First-principles data

When Ag₂F₃ (#123) is calculated with PET-MAD-S 1.6 (machine-learned potential), the energy relative to the R-3c structure is 73.59 meV/atom.
When KAgCl₃ (#15) is calculated with SCAN+rVV10, the energy relative to the R-3c structure is 42.53 meV/atom.
When cubic perovskite RbPbCl₃ is calculated with r2SCAN+SOC, the energy relative to the R-3c structure is 33.09 meV/atom.
We ran SCAN on beta-Ga₂O₃ (remark: doubtful: it includes the strain energy of another functional's geometry) and found that its energy relative to the R-3c structure is -10.30 meV/atom.
When KBe₂BO₃F₂ (#155) (R32 starting configuration) is calculated with PBEsol, the energy relative to the R-3c structure is 0.00 meV/atom.
We ran HSE06 on CO₂ (#136) (starting from the P41212 structure) (remark: doubtful: it includes the strain energy of another functional's geometry) and found that its energy relative to the R-3c structure is -1.98 meV/atom.
When N (#136) is calculated with PET-MAD-S 1.6+D3(BJ) (machine-learned potential), the energy relative to the R-3c structure is 7.34 meV/atom.